Calculations on a 2D sheet of MoReS3Te (Pmn21) (layer count 2) with r2SCAN+D3(BJ)-ATM (remark: doubtful) yield a workfunction of 4.4 eV. With r2SCAN+SOC, we obtain for the (11-20) facet of rubidium hexafluorobismuthate (R-3) (11.7 Å thin film) a valence band maximum below the vacuum level of 10.2 eV. Calculations on RbKCaH4 (I4mm) with PET-OMAD-S (machine-learned potential) yield a Voigt–Reuss–Hill shear modulus of 15.09 GPa, an E_VRH of 35.88 GPa, an elastic stiffness coefficient c11 of 44.86 GPa, an elastic stiffness coefficient c12 of 5.04 GPa, an elastic stiffness coefficient c13 of 8.47 GPa and an elastic stiffness coefficient c33 of 39.15 GPa. With r2SCAN+rVV10, we obtain for a 2D sheet of MoSe4Sn (Cm) (layer count 4) a cleaving energy of 0.4 J/m2. With r2SCAN, we obtain for Co4Ni2Pd (Cm) a total magnetic moment per atom of 1.3 μ_B/atom. With r2SCAN, we obtain for the point defect Ta_Hf (14-fold site) in CoHf6P2 (P31m) (1 in every 18 substituted) a substitution energy E_sub of 0.1 eV. Calculations on the point defect Mo_Ni⁰ (next to 12 Ni) in MoNi7 (Fm-3m) (32-atom supercell, Ni-rich conditions) with r2SCAN yield a formation enthalpy of -1.2 eV. Calculations on As2Cd2PbSb2Sn (P1) with HSE06 (remark: doubtful: it includes the strain energy of another functional's geometry) yield an enthalpy of mixing ΔH_mix from the Cc end members CdSnAsSb and CdPbAsSb of 0.239 meV/atom. With HSE06, we obtain for the (11-20) surface of Sc2SbSe (P-6m2) (7.9 Å film) a workfunction of 3.9 eV. Calculations on a sheet of FeNb2S6 (C2/m) (1 layer) with r2SCAN+rVV10 yield a ΔEf of -0.9 eV per atom. Calculations on a sheet of MoO2Cl2 (Cc) (1 layer) with rVV10 yield an electron band mass of 1.03 m_e. Calculations on the point defect Zn_Au⁰ (5-fold site) in Au4Ca3Zn7 (P-1) (pure-element reservoirs, 28-atom supercell) with PET-MAD-S 1.6 (machine-learned potential) yield a formation enthalpy of 0.8 eV. Calculations on the (11-20) facet of Br2IK (R-3m) (7.9 Å thin film) with vdW-DF-cx yield an electron affinity (EA) of 3.8 eV. With HSE06, we obtain for the (10-10) surface of MgFe2 (P63/mmc) (12.4 Å film) (remark: doubtful: the cells may be in different spin or electronic states, so their differences needn't come from the stated change) a workfunction of 3.7 eV. With r2SCAN, we obtain for Ag9Cu (P4/m) an a-axis length of 6.435 angstrom, a c-axis length of 4.041 angstrom, a theoretical density of 10.27 g/cm^3, a mean NN distance of 2.831 angstrom and a minimum distance between any two atoms of 2.816 angstrom. Calculations on the (100) surface of SrMgAu5 (I-4m2) (10.7 Å film) with HSE06 yield a DOS within ~0.2 eV of EF of 0.324 states/eV per atom.